Calculated properties

Q: What does LC-ωPBE-D3(BJ)/SMD//B3LYP-D4 give for the aqueous cleavage of the Si-O bond of Si-OH at a corner of the cube Si8O12, whose other corners bear H (a cluster model of SiO2) by HF2⁻ (3 additional explicit water molecules, 1 M etchant, associative mechanism) (remark: this method missed its lab check; the change with temperature is unreliable)?
A: The log10 of the pseudo-first-order Eyring rate constant per bond in s⁻¹ at 80 °C and 1 mol/L etchant is 2.1.

Q: What does DLPNO-CCSD(T)/CBS//B3LYP-D4 plus ωB97M-V/SMD solvation give for the reaction of H₃O⁺(aq) with the low-k SiOCH model cluster Si(OH)₃-CH₃ that hydrolyzes the Si–C bond (no further explicit waters, etchant at 1 mol/L, direct path with no adduct) (remark: this method missed its lab check; the change with temperature is unreliable; a structure keeps a stray imaginary mode; with so few waters the barrier may be far off)?
A: The log10 of the pseudo-first-order Eyring rate constant per bond in s⁻¹ at 80 °C and 1 mol/L etchant is -7.6 and the log10 of the pseudo-first-order Eyring rate constant per bond in s⁻¹ at 160 °C and 1 mol/L etchant is -4.9.

Q: What does LC-ωPBE-D3(BJ)/SMD//B3LYP-D4 give for the aqueous cleavage of the Ge-O bond of Ge(OH)3-OGe(OH)3 (a cluster model of GeO2) by acid hydrolysis with H3O⁺ (2 further explicit waters, etchant at 1 mol/L, associative path) (remark: this method missed its lab check; the change with temperature is unreliable; probably too high, as the hydronium must stay beside the bond)?
A: The log10 of the pseudo-first-order Eyring rate constant per bond in s⁻¹ at 80 °C and 1 mol/L etchant is 4.2 and the log10 of the pseudo-first-order Eyring rate constant per bond in s⁻¹ at 160 °C and 1 mol/L etchant is 4.1.

Q: What does PBE0-D3(BJ)/SMD//B3LYP-D4 give for Ta–O bond cleavage in TaO(OH)₂-OTaO(OH)₂ (a cluster model of Ta₂O₅) by H₂PO₄⁻ in aqueous solution (explicit solvation by 3 further H2O, 1 mol dm⁻³ etchant, mechanism in which the metal first coordinates the new ligand) (remark: this method missed its lab check; the change with temperature is unreliable; the metal has fewer neighbors than in many solids, so may react far more easily than its film; the metal may hold too few waters; ωB97M-V's barriers on metals are below measured ones; forms with a further bridge, which can be much lower, were left out)?
A: The log10 of the pseudo-first-order Eyring rate constant per bond in s⁻¹ at 80 °C and 1 mol/L etchant is 4.7 and the log10 of the pseudo-first-order Eyring rate constant per bond in s⁻¹ at 160 °C and 1 mol/L etchant is 6.1.

Task: estimate the ωB97M-V/C-PCM//B3LYP-D4 result for Si-Si bond cleavage by aqueous HF₂⁻ in the Si(OSiH₃)(SiH₃)₂-SiH₃ cluster model of silicon beneath its native oxide (3 additional explicit water molecules, 1 M etchant, associative mechanism) (remark: this method missed its lab check; the change with temperature is unreliable).
Answer: log10 of the pseudo-first-order Eyring rate constant per bond in s⁻¹ at 80 °C and 1 mol/L etchant -0.2

Q: What does DLPNO-CCSD(T)/CBS//B3LYP-D4 plus ωB97M-V/SMD solvation give for the aqueous cleavage of the Si-N bond of SiF3-N(SiH3)2 (a cluster model of silicon nitride) by HF (1 further explicit water, etchant at 1 mol/L, associative path) (remark: this method missed its lab check; the change with temperature is unreliable; ωB97M-V's Si-N barriers are far below those from measured etch rates)?
A: The log10 of the pseudo-first-order Eyring rate constant per bond in s⁻¹ at 80 °C and 1 mol/L etchant is 0.8.

Task: estimate the ωB97M-V/C-PCM//B3LYP-D4 result for Si–Si bond scission in SiF₃-SiH₃ (Si cluster model) by aqueous F⁻ in the presence of NH₄⁺ (3 extra explicit H2O, [preassociated etchant] = 1 M, associative mechanism) (remark: this method missed its lab check; the change with temperature is unreliable).
Answer: log10 of the Eyring rate constant per bond (s⁻¹) at 80 °C and 1 M preassociated etchant -0.1

Q: What does DLPNO-CCSD(T)/CBS//B3LYP-D4 plus ωB97M-V/SMD solvation give for the aqueous cleavage of the Si-Si bond of Si(OH)3-SiH2CH3 (a cluster model of carbon-doped silicon) by HF (3 additional explicit water molecules, 1 M etchant, associative mechanism) (remark: this method missed its lab check; the change with temperature is unreliable)?
A: The log10 of the pseudo-first-order Eyring rate constant per bond in s⁻¹ at 80 °C and 1 mol/L etchant is -5.3.

Task: estimate the ωB97M-V/C-PCM//B3LYP-D4 result for the aqueous cleavage of the Si-H bond of SiH3-H by acid hydrolysis with H3O⁺ (3 further explicit waters, etchant at 1 mol/L, direct path with no adduct) (remark: this method missed its lab check; the change with temperature is unreliable; probably too high, as the hydronium must stay beside the bond).
Answer: log10 of the pseudo-first-order Eyring rate constant per bond in s⁻¹ at 80 °C and 1 mol/L etchant -7.5 and log10 of the pseudo-first-order Eyring rate constant per bond in s⁻¹ at 160 °C and 1 mol/L etchant -5.2

Q: What does PBE0-D3(BJ)/SMD//B3LYP-D4 give for the aqueous-phase Si–N bond cleavage of Si(OSiH₃)(NH₂)₂–NHSiH₃ (silicon oxynitride cluster) by HF alongside H₃PO₄ (3 extra explicit H2O, [preassociated etchant] = 1 M, associative mechanism) (remark: this method missed its lab check; the change with temperature is unreliable; probably overstates the barrier, as another protonated group would leave first; another of the molecules may react from a side branch more easily; ωB97M-V's Si-N barriers are far below those from measured etch rates)?
A: The log10 of the Eyring rate constant per bond (s⁻¹) at 80 °C and 1 M preassociated etchant is 1.1 and the log10 of the Eyring rate constant per bond (s⁻¹) at 160 °C and 1 M preassociated etchant is 3.5.

Task: estimate the ωB97M-V/C-PCM//B3LYP-D4 result for the aqueous oxidation of the Ge-Ge bond of GeH(GeH3)2-GeH3 (a cluster model of germanium) by peracetic acid with HF (3 further explicit waters, etchant at 1 mol/L, its parts already together, one-step oxidation) (remark: this method missed its lab check; the change with temperature is unreliable; B3LYP-D4 and ωB97M-V disagree, so the saddle may be misplaced; probably too high, as this functional overestimates saddles with a long O-O bond; ωB97M-V's barriers for Ge and SiGe are far above those from measured etch rates).
Answer: log10 of the Eyring rate constant per bond (s⁻¹) at 80 °C and 1 M preassociated etchant -12.0

Task: estimate the ωB97M-V/C-PCM//B3LYP-D4 result for aqueous-phase rupture of the Si–O linkage in Si(OH)₃-OGe(OH)₃, a cluster mimicking the oxide on SiGe, by the H₂PO₄⁻ anion (3 additional explicit water molecules, 1 M etchant, associative mechanism) (remark: this method missed its lab check; the change with temperature is unreliable).
Answer: log10 of the pseudo-first-order Eyring rate constant per bond in s⁻¹ at 80 °C and 1 mol/L etchant 3.1 and log10 of the pseudo-first-order Eyring rate constant per bond in s⁻¹ at 160 °C and 1 mol/L etchant 3.4